Calculations on a (1 1 0)-oriented surface of BeO3Th in Pm-3m, No. 221 with r2SCAN meta-GGA yield a surface energy of 0.75 J/m².